DFT results

Q: What does HSE06+D3 give for tin ditelluride [P21/c]?
A: The computed band gap is 1.03 eV.